## Al3Fe2(001) in #139, 7.1 Å slab
WC results
calculated band gap: 0.00 eV

## RuLaGe3(100) in #107, 8.8 Å slab
BLYP results
work function: 3.71 eV

## HfZr3S8 in R-3m, sheet, 3 layers
HSE06+D3 results
calculated band gap: 1.83 eV

## SnAg4Ba2Ge3 in #115, neutral Ge vacancy (V_Ge) (5-fold site), periodic cell with 30 atoms
HSE12 results
density of states within about 0.4 eV of the Fermi level: 0.356 states/eV per atom

## NbTaN(010) in #11, 7.7 Å slab
TM results
work function: 3.70 eV

## GaZn2La in #51
r2SCAN results
density of states within about 0.4 eV of the Fermi level: 0.379 states/eV per atom

## CdMg2CaTe3Se in #71
PET-MAD-S 1.6 (machine-learned potential) results
shear modulus (Hill average): 28.11 GPa
Young's modulus (Hill average): 70.53 GPa
highest zone-centre vibration of the computed cell: 219.9 cm⁻¹
Poisson's ratio (Hill average): 0.255
longitudinal speed of sound in a polycrystal: 4.104 km/s
transverse speed of sound in a polycrystal: 2.355 km/s

## Ba4PdCuZn2 in P-6m2, (11-20) surface, 6.7 Å film
r2SCAN results
work function: 2.49 eV

## Au (gold) in #225
rev-vdW-DF2 results
density of states within about 0.4 eV of the Fermi level: 0.287 states/eV per atom

## fergusonite gadolinium tantalate in #15, Sc replacing Gd (Sc_Gd), sublattice concentration 1/4
PBEsol results
calculated widest gap near the Fermi level: 3.516 eV
calculated gap between filled and empty levels: 3.516 eV

## Ga4InP3NSb in #8
optPBE-vdW results
remark: doubtful
density of states within about 0.4 eV of the Fermi level: 0.045 states/eV per atom

## Pt3Rh(11-20) in #166, 6.9 Å slab
r2SCAN results
work function: 4.94 eV

## CoNi2CuAl4 in R-3m, neutral Cu vacancy, 32-atom cell
PBEsol results
density of states within about 0.4 eV of the Fermi level: 0.381 states/eV per atom

## InAl2PSb2 in P3m1, neutral Al-on-Sb antisite (next to 1 Al and 3 In), 54-atom cell, from the pure elements
r2SCAN+SOC results
remark: doubtful: it includes the strain energy of another functional's geometry
formation energy: 1.37 eV

## BiPt2Te3 in #164, neutral Te vacancy (V_Te), 36-atom supercell, elemental reference states
HSE06 results
remark: doubtful: it includes the strain energy of another functional's geometry
formation energy: 1.91 eV

## YAuBi2, (101) film, about 8 Å thick ({112} on the underlying tetragonal axes), with P for the outermost Bi
HSE06 results
density of states within about 0.2 eV of the Fermi level: 0.369 states/eV per atom

## Zn2HgSSe2(100) in #119, 6.0 Å slab
r2SCAN results
electron affinity: 4.11 eV

## zinc-blende CdS in F-43m, Hf substituting for Cd, 1 in 16
HSE06 results
remark: doubtful: the moment doesn't fit the electron count, so bands are partly filled on this k-mesh
calculated widest gap near the Fermi level: 2.201 eV
calculated gap between filled and empty levels: 0.000 eV
net spin moment of the cell: 1.75 μB
largest spin moment on one atom: 0.866 μB
lab value: undoped CdS (sphalerite, F-43m): band gap 2.4 eV

## Ir2Ba2S3O in #6
LAK results
density of states within about 0.4 eV of the Fermi level: 0.399 states/eV per atom

## Cu3AsS4 in #31, Te replacing Cu (Te_Cu) (site 2 of 2), sublattice concentration 1/12
rev-vdW-DF2 results
density of states within about 0.4 eV of the Fermi level: 0.335 states/eV per atom

## PtCo8Rh2 in #12
MACE-MPA-0 (machine-learned potential) results
formation energy: 0.01 eV/atom

## Ti2HfB4 in #71
HISS results
density of states within about 0.4 eV of the Fermi level: 0.220 states/eV per atom

## CsCl-type CdLu
PET-MAD-S 1.6 (machine-learned potential) results
formation energy: -0.33 eV/atom

## GaLa3O(110) in #12, 12.4 Å slab
LDA results
work function: 2.65 eV

## Zn7MgS4Se4 in #156, neutral S vacancy (V_S) (site 1 of 4), 48-atom supercell, elemental reference states
PBEsol results
formation energy: 3.81 eV

## PbGeGa2F10 in #5
LDA results
remark: doubtful
hole mass (harmonic mean over directions): 4.975 m_e

## Sn3In3Se8 in #166, neutral In vacancy (V_In) (6-fold site), 28-atom supercell, elemental reference states
PBEsol results
formation energy: 1.44 eV

## GaMn2Cr in #225
PBEsol results
remark: doubtful
density of states within about 0.4 eV of the Fermi level: 0.931 states/eV per atom
spin polarisation near the Fermi level: -56.21 %
largest spin moment on one atom: 0.934 μB

## Ni3CN in #63
LDA results
density of states within about 0.4 eV of the Fermi level: 0.584 states/eV per atom

## Al5GaAs3Sb3 in #6, neutral Sb vacancy (V_Sb) (site 2 of 3), 24-atom supercell, elemental reference states
r2SCAN results
formation energy: 3.50 eV

## CaAuGa6 in P4/mmm, Cd substituting for Au, 1 in 4
HSE06 results
density of states within about 0.4 eV of the Fermi level: 0.253 states/eV per atom

## NiPd3Se4 in #84, neutral interstitial Ni (Ni_i), periodic cell with 32 atoms
PBEsol results
remark: doubtful: the average over energy may be far from the value at the Fermi level itself, and can even change the other way
density of states within about 0.4 eV of the Fermi level: 0.410 states/eV per atom